{"formula": "AlBiO3", "sg": "R3m", "case": "(0001) in-plane biaxial strain of +1.5%, no out-of-plane cell relaxation", "xc": "PET-OMat-S (machine-learned potential)", "E(ε) − E(0) [meV atom⁻¹]": 5.496, "mean in-plane normal stress in the tension-positive convention [GPa]": 4.913}
{"formula": "Ni2Pt2GeSi3", "sg": "P4mm", "case": "(001) plane strained biaxially by -2%", "xc": "PET-OMat-S (machine-learned potential)", "E(ε) − E(0) [meV atom⁻¹]": 6.817, "mean in-plane normal stress in the tension-positive convention [GPa]": -3.966}
{"formula": "ZrSn4Se10", "sg": "P-3m1", "xc": "PBE+D3(BJ)", "density [g/cc]": 5.943, "nearest-neighbor distance averaged over all atoms [angstrom]": 2.716, "a-axis length [angstrom]": 3.813, "Zr-site bond length averaged over the 6 nearest neighbours [angstrom]": 2.699}
{"formula": "Ti3SiGe4", "sg": "P3m1", "xc": "optB88-vdW", "remark": "doubtful: the gap is so narrow that the bands may be crossed or inverted", "theoretical energy band gap [eV]": 0.14}
{"formula": "MoNbN2", "sg": "P3m1", "xc": "LDA", "near-Fermi-level density of states (DOS, window half-width ≈ 0.2 eV) [states/eV per atom]": 0.336}
{"formula": "Ta4ZrC5", "sg": "C2/m", "case": "(001) plane strained biaxially by +2.4%", "xc": "PBEsol", "near-Fermi-level density of states (DOS, window half-width ≈ 0.2 eV) [states/eV per atom]": 0.302, "E(ε) − E(0) [meV atom⁻¹]": 27.25, "mean in-plane normal stress in the tension-positive convention [GPa]": 15.39}
{"formula": "SnTiSr2O6", "sg": "P4/mmm", "case": "with the lattice vectors of Sr2PbSnO6", "xc": "LDA", "theoretical energy band gap [eV]": 1.50}
{"formula": "ScZnInO4", "sg": "R3m", "xc": "PBEsol", "average volume per atom [Å³ per atom]": 12.5}